Compound, Space group, System, Functional, Remark, Result
cinnabar-type mercuric oxide, -, "Ir_Hg defect, site fraction 1/12", DD-r2SCANH, -, computed energy gap between occupied and unoccupied states 0.779 eV; total magnetic moment per cell 1 Bohr magnetons; max. atomic spin moment m_s 0.593 Bohr magnetons
monoclinic CuLaN4Zr2, #11, "Zn_Cu defect, site fraction 1/4", vdW-DF2, -, computed energy gap between occupied and unoccupied states 0.000 eV
triclinic ordered ReSe0.5Te1.5, #2, "Te_i× defect, supercell of 36 atoms", rVV10, -, computed energy gap between occupied and unoccupied states 0.189 eV
monoclinic As2BaGeO8, #12, "V_As× defect, supercell of 36 atoms", AM05, -, computed energy gap between occupied and unoccupied states 0.290 eV
monoclinic ordered Mg0.25Cd0.25Zn0.5Se, #8, "Sb_Se defect (next to 1 Cd, 1 Mg and 2 Zn), site fraction 1/16", RS-DDH, -, computed energy gap between occupied and unoccupied states 1.037 eV; total magnetic moment per cell 1 Bohr magnetons; max. atomic spin moment m_s 0.405 Bohr magnetons
tetragonal Cu2O8Sr5, #139, "Pb_Sr defect (site 2 of 2), site fraction 1/15", PBEsol, -, computed energy gap between occupied and unoccupied states 0.130 eV
monoclinic Fr2Te2Zn, #15, "As_Te defect, site fraction 1/12", HSE06, -, computed energy gap between occupied and unoccupied states 1.218 eV; total magnetic moment per cell 1 Bohr magnetons; max. atomic spin moment m_s 0.441 Bohr magnetons
B8N3P4As, Pmm2, "Zn substituting for B (site 1 of 6), 6.25% Zn", DD-r2SCANH, "doubtful: a missing or small moment may come from starting with too little spin, or none", computed energy gap between occupied and unoccupied states 0.000 eV; total magnetic moment per cell 0.000 Bohr magnetons; max. atomic spin moment m_s 0.000 Bohr magnetons